DFT results

At the r2SCAN meta-GGA level, BiCa4N2SbZn2 (Pm) shows a bulk modulus B0 of 54 GPa. At the PET-OMat-S+D3(BJ) (machine-learned potential) level, TiSe5 (Cmcm) shows a bulk modulus B0 of 33 GPa.